First-principles data

BrFGd in P6₃mc, #186
functional: r2SCAN+rVV10 fit to orders, Monte Carlo
ordering temperature from exchange parameters fitted to different magnetic orderings: 253 K

BrGdH in R3̄m, #166
functional: r2SCAN+rVV10 fit to orders, Monte Carlo
ordering temperature from exchange parameters fitted to different magnetic orderings: 47 K

BrCr₂ISe₂ in P3m1, #156
functional: r2SCAN+rVV10 fit to orders, Monte Carlo
ordering temperature from exchange parameters fitted to different magnetic orderings: 333 K